DFT results

Q: What does DD-r2SCANH with spin-orbit coupling give for LuB3O6 (Cc)?
A: The bandgap difference (lowest direct − fundamental, DD-r2SCANH) is 0.29 eV.